DFT results

Q: What does transition-state theory on optB88-vdW//r2SCAN+rVV10 give for (cyclopentadienyl)tris(dimethylamido)zirconium adsorbed on a full inhibitor layer of aniline (bound by aniline → C6H6N* + ½ H2; 4.5 per nm²), less one molecule per cell, on bare TiN(100) (1.78 nm² cell, gas at 10 Pa) (remark: not checked against measurements; with estimated vibrations)?
A: The base-10 logarithm of the equilibrium fractional coverage of the intact adsorbate at 250 °C, without reactions is -6.0.

Task: estimate the transition-state theory on r2SCAN+rVV10 result for MoO2Cl2 adsorbed on a full inhibitor layer of aniline (bound by aniline + OH* → C6H6N* + H2O; 3.6 per nm²), less one molecule per cell, on Co native oxide surface model: wurtzite CoO(0001), 5.7 OH/nm², all bridging (supercell area 1.40 nm², p_gas = 10 Pa) (remark: not checked against measurements; with estimated vibrations).
Answer: base-10 logarithm of the equilibrium fractional coverage of the intact adsorbate at 400 °C, without reactions 0.0

Task: estimate the transition-state theory on optB88-vdW//r2SCAN+rVV10 result for Mo(CO)6 adsorbed on tungsten (110) surface with an ordered (2×1) oxygen adlayer in three-fold hollows at half-monolayer coverage (supercell area 1.13 nm², p_gas = 10 Pa) (remark: not checked against measurements; a bond of the adsorbed molecule is much longer than in the gas).
Answer: base-10 logarithm of the equilibrium fractional coverage of the intact adsorbate at 250 °C, without reactions -8.0

Task: estimate the transition-state theory on rev-vdW-DF2//r2SCAN+rVV10 result for tris(methylcyclopentadienyl)yttrium adsorbed on a full inhibitor layer of aniline (bound by aniline + OH* → C6H6N* + H2O; 4.2 per nm²), less one molecule per cell, on amorphous HfO₂ with 6.7 OH/nm² (supercell area 1.19 nm², p_gas = 10 Pa) (remark: not checked against measurements; one patch of a glass that a learned potential made; with estimated vibrations).
Answer: base-10 logarithm of the equilibrium fractional coverage of the intact adsorbate at 250 °C, without reactions -7.1

Task: estimate the transition-state theory on r2SCAN+rVV10 result for Si(NCO)4 adsorbed on clean (0001) surface of ruthenium (supercell area 1.01 nm², p_gas = 10 Pa).
Answer: base-10 logarithm of the equilibrium fractional coverage of the intact adsorbate at 250 °C, without reactions 0.0

Task: estimate the transition-state theory on r2SCAN+rVV10 result for tricarbonyl(trimethylenemethane)ruthenium adsorbed on TiC(100) (clean surface) (supercell area 1.21 nm², p_gas = 10 Pa) (remark: not checked against measurements; a lower, reacted state exists).
Answer: base-10 logarithm of the equilibrium fractional coverage of the intact adsorbate at 250 °C, without reactions -0.3

Q: What does transition-state theory on HSE06-D3(BJ)//r2SCAN+rVV10 give for bis(ethylcyclopentadienyl)ruthenium adsorbed on a full inhibitor layer of butanethiol (bound by BuSH + OH* → C4H9S* + H2O; 5.8 per nm²), less one molecule per cell, on La₂O₃(0001) (hexagonal, hydroxylated, 10.0 OH/nm²) (supercell area 1.20 nm², p_gas = 10 Pa) (remark: not checked against measurements; the slab has a lower form; the surface has many forms, and lower ones may exist; with estimated vibrations)?
A: The base-10 logarithm of the equilibrium fractional coverage of the intact adsorbate at 250 °C, without reactions is -7.5.

Task: estimate the transition-state theory on HSE06-D3(BJ)//r2SCAN+rVV10 result for bis(ethylbenzene)molybdenum adsorbed on (101) face of α-cristobalite (SiO₂) bearing 4.9 single silanol groups per square nanometer (supercell area 1.63 nm², p_gas = 10 Pa) (remark: not checked against measurements).
Answer: base-10 logarithm of the equilibrium fractional coverage of the intact adsorbate at 250 °C, without reactions -4.3

Task: estimate the transition-state theory on optB88-vdW//r2SCAN+rVV10 result for MoF6 adsorbed on NiAl(110) (clean surface) (supercell area 0.92 nm², p_gas = 10 Pa) (remark: not checked against measurements; the adsorbed molecule has a nearly broken bond).
Answer: base-10 logarithm of the equilibrium fractional coverage of the intact adsorbate at 250 °C, without reactions 0.0

Q: What does transition-state theory on optB88-vdW//r2SCAN+rVV10 give for RuO4 adsorbed on bare CoSi2(111), ending in a Si-Co-Si trilayer (1.10 nm² cell, gas at 10 Pa) (remark: not checked against measurements)?
A: The base-10 logarithm of the equilibrium fractional coverage of the intact adsorbate at 250 °C, without reactions is 0.0.

Q: What does transition-state theory on HSE06-D3(BJ)//r2SCAN+rVV10 give for MoCl5 adsorbed on hydroxylated wurtzite ZnO(0001) (5.6 bridging OH/nm²) (supercell area 1.08 nm², p_gas = 10 Pa) (remark: not checked against measurements; includes a rearrangement of the surface; the polar slab has an unscreened field)?
A: The base-10 logarithm of the equilibrium fractional coverage of the intact adsorbate at 250 °C, without reactions is 0.0.

Task: estimate the transition-state theory on r2SCAN+rVV10 result for Si(NCO)4 adsorbed on a full inhibitor layer of aniline (bound by aniline → C6H6N* + ½ H2; 5.4 per nm²), less one molecule per cell, on clean (111) surface of copper (supercell area 1.48 nm², p_gas = 10 Pa) (remark: not checked against measurements; with estimated vibrations).
Answer: base-10 logarithm of the equilibrium fractional coverage of the intact adsorbate at 250 °C, without reactions -10.1

Task: estimate the transition-state theory on rev-vdW-DF2//r2SCAN+rVV10 result for (1-ethyl-1,4-cyclohexadiene)(ethylbenzene)ruthenium adsorbed on amorphous WO₃, OH coverage 4.1 nm⁻² (native WOx model) (supercell area 1.46 nm², p_gas = 10 Pa) (remark: not checked against measurements; an electron probably moves on adsorption; crowded by its periodic images; one patch of a glass that a learned potential made; the adsorbed molecule is an ion).
Answer: base-10 logarithm of the equilibrium fractional coverage of the intact adsorbate at 250 °C, without reactions -5.2

Q: What does transition-state theory on optB88-vdW//r2SCAN+rVV10 give for tricarbonyl(trimethylenemethane)ruthenium adsorbed on a full inhibitor layer of butanethiol (bound by BuSH → C4H9S* + ½ H2; 5.0 per nm²) on molybdenum (110) surface with an ordered (2×1) oxygen adlayer in three-fold hollows at half-monolayer coverage (supercell area 1.82 nm², p_gas = 10 Pa) (remark: not checked against measurements; with estimated vibrations)?
A: The base-10 logarithm of the equilibrium fractional coverage of the intact adsorbate at 250 °C, without reactions is -7.4.

Task: estimate the transition-state theory on ωB97M-V//r2SCAN+rVV10 result for H2 adsorbed on amorphous Ta2O5 with 4.7 OH per nm², carrying the product of O-H* + Ru(acac)2(CO)2 → O-Ru(acac)(CO)2* + Hacac (supercell area 1.27 nm², p_gas = 10 Pa) (remark: not checked against measurements; one patch of a glass that a learned potential made; the precursor's own reaction is doubtful; the reference surface relaxed to a lower form; the slab has a lower form).
Answer: base-10 logarithm of the equilibrium fractional coverage of the intact adsorbate at 250 °C, without reactions -7.1

Q: What does transition-state theory on ωB97M-V//r2SCAN+rVV10 give for diethylzinc adsorbed on a full inhibitor layer of (dimethylamino)trimethylsilane (bound by SiMe3(NMe2) + H* → SiC3H9* + C2H7N; 2.7 per nm²) on amorphous Al₂O₃ with 7.2 OH/nm² (supercell area 1.11 nm², p_gas = 10 Pa) (remark: not checked against measurements; one patch of a glass that a learned potential made; the slab has a lower form; with estimated vibrations)?
A: The base-10 logarithm of the equilibrium fractional coverage of the intact adsorbate at 250 °C, without reactions is -5.9.

Q: What does transition-state theory on HSE06-D3(BJ)//r2SCAN+rVV10 give for bis(ethylbenzene)molybdenum adsorbed on Cl/Si(100)-(2×1) at one Cl per dimer atom (supercell area 1.18 nm², p_gas = 10 Pa) (remark: not checked against measurements; a structure isn't fully relaxed; an electron probably moves on adsorption; its electronic state is in doubt)?
A: The base-10 logarithm of the equilibrium fractional coverage of the intact adsorbate at 250 °C, without reactions is -5.0.

Q: What does transition-state theory on r2SCAN+rVV10 give for bis(ethylcyclopentadienyl)ruthenium adsorbed on a full inhibitor layer of bis(dimethylamino)dimethylsilane (bound by SiMe2(NMe2)2 + H* → SiC4H12N* + C2H7N; 2.0 per nm²), less one molecule per cell, on amorphous MoO3 with 4.1 OH per nm² (a model of molybdenum's native oxide) (1.46 nm² cell, gas at 10 Pa) (remark: not checked against measurements; one patch of a glass that a learned potential made; the adsorbed precursor is ionized, so this holds only at about one per cell; with estimated vibrations)?
A: The base-10 logarithm of the equilibrium fractional coverage of the intact adsorbate at 250 °C, without reactions is -5.3.

Task: estimate the transition-state theory on r2SCAN+rVV10 result for bis(cyclopentadienyl)ruthenium adsorbed on 4H-SiC(0001) surface with one OH group bonded to each topmost Si (supercell area 0.98 nm², p_gas = 10 Pa) (remark: not checked against measurements; on the hexagonally stacked one of this polytype's two terraces).
Answer: base-10 logarithm of the equilibrium fractional coverage of the intact adsorbate at 250 °C, without reactions -7.7

Task: estimate the transition-state theory on optB88-vdW//r2SCAN+rVV10 result for H2 adsorbed on Cu2O(100) with 5.6 bridging OH per nm² (a model of copper's native oxide), carrying the product of CoCp(CO)2 → C7H4CoO2* + H* (by C-H scission) (1.43 nm² cell, gas at 10 Pa) (remark: not checked against measurements; the precursor's own reaction is doubtful).
Answer: base-10 logarithm of the equilibrium fractional coverage of the intact adsorbate at 250 °C, without reactions -7.7

Task: estimate the transition-state theory on optB88-vdW//r2SCAN+rVV10 result for bis(cyclopentadienyl)ruthenium adsorbed on bare Ir(111) (1.02 nm² cell, gas at 10 Pa) (remark: not checked against measurements; crowded by its periodic images; the adsorbed molecule has a nearly broken bond).
Answer: base-10 logarithm of the equilibrium fractional coverage of the intact adsorbate at 250 °C, without reactions 0.0

Q: What does transition-state theory on ωB97M-V//r2SCAN+rVV10 give for Si3H8 adsorbed on dimerized (100) face of Si₀.₅Ge₀.₅ (2×1 reconstruction, every dimer atom singly H-terminated) (supercell area 1.22 nm², p_gas = 10 Pa) (remark: not checked against measurements; one random arrangement of the alloy)?
A: The base-10 logarithm of the equilibrium fractional coverage of the intact adsorbate at 250 °C, without reactions is -7.5.

Q: What does transition-state theory on r2SCAN+rVV10 give for tricarbonyl(trimethylenemethane)ruthenium adsorbed on a full inhibitor layer of aniline (bound by aniline + OH* → C6H6N* + H2O; 4.3 per nm²) on amorphous InGaZnO₄ with 6.9 OH/nm² (supercell area 1.16 nm², p_gas = 10 Pa) (remark: not checked against measurements; one patch of a glass that a learned potential made; the slab has a lower form; with estimated vibrations)?
A: The base-10 logarithm of the equilibrium fractional coverage of the intact adsorbate at 250 °C, without reactions is -8.8.

Task: estimate the transition-state theory on HSE06-D3(BJ)//r2SCAN+rVV10 result for tricarbonyl(trimethylenemethane)ruthenium adsorbed on a full inhibitor layer of phenol (bound by phenol → C6H5O* + H*; 1.7 per nm²) on amorphous Si₃N₄ with surface densities of 4.3 NH₂ and 4.3 NH per nm² (supercell area 1.16 nm², p_gas = 10 Pa) (remark: not checked against measurements; one patch of a glass that a learned potential made; the slab has a lower form; with estimated vibrations).
Answer: base-10 logarithm of the equilibrium fractional coverage of the intact adsorbate at 250 °C, without reactions -6.4